Computed values

compound	symmetry	system	method	remark	result
β-silicon nitride	-	Ti_Si–C_Si pair, charge -1, spin 1/2, about Cs symmetry	r²SCAN on HSE06 geometries	-	total carbon spin population 0.01 electrons; total nitrogen spin population 0.09 electrons; total silicon spin population 0.06 electrons; total titanium spin population 0.84 electrons
monoclinic ZrO2	P21/c	C on O's site next to Ga on Zr's site, charge 0, spin 1/2, on the O site with 3 Zr at a mean 2.09 Å, about C1 symmetry	HSE06 hybrid DFT	this charge is never the stable one	total carbon spin population 0.73 electrons; total gallium spin population 0.01 electrons; total oxygen spin population 0.21 electrons; total zirconium spin population 0.06 electrons
4H-silicon carbide	P6₃mc, #186	Oᵢ–Mg_Si pair, 4H polytype, charge -1, spin 1/2, on the quasi-cubic site of Si, about Cs symmetry	r²SCAN on HSE06 geometries	-	total carbon spin population 0.83 electrons; total magnesium spin population 0.02 electrons; total oxygen spin population 0.09 electrons; total silicon spin population 0.06 electrons
diamond (carbon)	-	In_C center, charge 0, spin 1/2, about C3v symmetry	DD-PBE0 on HSE06 geometries	-	total carbon spin population 0.92 electrons; total indium spin population 0.08 electrons